Calculated properties

a (211)-oriented AlY surface (Pm-3m, cubic) was studied in DFT-r2SCAN, where its work function φ equals 3.12 eV.
ZrSeS2 (P21/m, monoclinic) was studied in optB86b-vdW, where its magnetic moment equals 0.00 μ_B/atom.
CuAg18N6Se5O18 (P3, trigonal) was studied in DFT-r2SCAN, where its V/N equals 14.5 Å³/atom.
Within the study of doping limits (r2SCAN+rVV10, against HSE06's band edges), Cu2InAlSe2S2 (P1) is found to have an n-type doping limit below the CBM of 0.50 eV, a p-type doping limit relative to the valence band maximum of -0.18 eV and a larger of the doping-limit offsets EC − E_lim(n) and E_lim(p) − EV of 0.50 eV.
Pt2Cr (P4/mmm, tetragonal) was studied in DFT-r2SCAN, where its V/N equals 14.6 Å³/atom.
Within the RPA on parting layers (on PBEsol's orbitals, with r2SCAN+rVV10's spacing and relaxation), Bi2Ca3Te6 (R-3m, rhombohedral) is found to have an E_exf (RPA) of 17.0 meV/Å^2.
Within DFT-HSE06, MnHoO4 (I41/amd, tetragonal) (remark: 4f levels left out) is found to have a theoretical band gap of 3.10 eV.
BaZnC2N4 (Pbca, orthorhombic) was studied in an optimally tuned hybrid (PBE-based, with a spin-orbit correction), where its theoretical Eg,dir − Eg,fund (OT hybrid functional) equals 0.11 eV.
Hg7HfAs16 (P1, triclinic) was studied in r2SCAN+rVV10, where its bulk modulus equals 34 GPa.
a (10-12)-oriented HfNi2Sb surface (P63/mmc, hexagonal) (spin-unpolarized) was studied in DFT-r2SCAN, where its work function φ equals 4.01 eV.
Ga4InRh5 (P4/mmm, tetragonal) was studied in DFT-r2SCAN, where its bulk modulus equals 198 GPa.
Mg3V4(PO4)6 (P-1) was studied in r2SCAN+U, where its theoretical density equals 3.45 g/cm^3 and its decomposition energy (negative if stable) equals -5 meV per atom.
Within HSE06 with spin-orbit coupling where it matters, averaged at 300 K, over all directions, In2CuAsTe2 (I-4m2, tetragonal) is found to have an average effective mass of holes with the HSE06 hybrid functional of 0.43 m_0.
Cd4Te3S (P-43m) was studied in derived from a search for surface states (r2SCAN+rVV10), where its fraction of the bulk semilocal band gap retained at the surface equals 98 %.
Within the study of adsorption in HSE06 (starting from r2SCAN's structures), a (101)-oriented Ir3Zr2Si5 surface (Ibam, orthorhombic) is found to have an energy of adsorption of CO from the Heyd–Scuseria–Ernzerhof (HSE06) functional of -1.713 eV.
Within DFT-r2SCAN, a (100)-oriented SnPtSe surface (P213, cubic) is found to have an E_surf of 0.89 J m-2.
Al2InP3 (Cc, monoclinic) was studied in r2SCAN+rVV10, where its V/N equals 21.9 Å³/atom.
Within DFT-r2SCAN, Au2Ca (Imma, orthorhombic) (remark: another defect is cheaper) is found to have an energy cost of the most favourable interchange of two atoms of different species of 1.58 eV.
Within r2SCAN+rVV10, BeHg2Te3 (Imm2, orthorhombic) is found to have a bulk modulus of 48 GPa.
Within DFT-r2SCAN, Zn2Ge2As3P (C2) is found to have a formation enthalpy of -0.24 eV atom⁻¹.
a (130)-oriented ZrSi2-type LuGe2 surface was studied in DFT-r2SCAN, where its work function φ equals 4.09 eV.
Al8GaNi2Y3 (Immm, orthorhombic) (spin-unpolarized) was studied in DFT-r2SCAN, where its theoretical density equals 4.41 g/cm^3, its cohesive energy per atom equals 4.36 eV atom⁻¹ and its Fermi-level density of states equals 0.343 per eV per atom.
Within DFT-r2SCAN, Y2AlSi2 (Immm) is found to have a theoretical density of 4.26 g/cm^3, a cohesive energy per atom of 5.01 eV atom⁻¹ and a Fermi-level density of states of 0.466 per eV per atom.
cadmium germanium phosphide chalcopyrite was studied in DFT-r2SCAN, where its conduction-band density of states effective mass equals 0.10 m_0, its density of states effective mass of holes mdh equals 0.35 m_0, its r2SCAN-calculated average mh* equals 0.34 m_0, its minimum CB to CB+1 separation ΔE_min around the CBM equals 0.43 eV, its electron effective mass in the lightest direction equals 0.10 m_0 and its m*e along the heaviest axis equals 0.12 m_0.
Within DFT-PBEsol, a (221)-oriented Al2PdLi surface (Fm-3m, cubic) is found to have a work function φ of 3.84 eV.
Within HSE06+D3, BeCd3Se4 (P-43m, cubic) is found to have a V/N of 24.3 Å³/atom.
Nb2TiZnO8 (Cm, monoclinic) was studied in the study of doping limits (r2SCAN, against HSE06's band edges), where its p-type doping limit relative to the valence band maximum equals 2.19 eV.
Within DFT-r2SCAN, Li_{i} in CsC2N5 (C2/c, monoclinic) is found to have a binding energy of a single interstitial Li atom of 0.04 eV, a single-Li insertion potential of 0.04 V, a ΔV on adding one Li atom of 5.0 Å³ and a Li-induced change in net cell magnetic moment (one atom added) of 1 μB.
Within r2SCAN+rVV10, YInTe2 (R-3m) is found to have a theoretical density of 5.70 g/cm^3, a decomposition energy (negative if stable) of 17 meV per atom and a cohesive energy per atom of 4.13 eV atom⁻¹.
Within r2SCAN+rVV10, Zr8N8HI8 (Pmm2, orthorhombic) is found to have a theoretical density of 5.22 g/cm^3, a cohesive energy per atom of 5.56 eV atom⁻¹ and a Fermi-level density of states of 0.094 per eV per atom.
The (10-2) surface of Tl2ZrTe3 (P21/m) was studied in DFT-r2SCAN, where its E_surf equals 0.15 J m-2.
Within DFT-r2SCAN, InAsO3 (R3m) is found to have a V/N of 15.6 Å³/atom.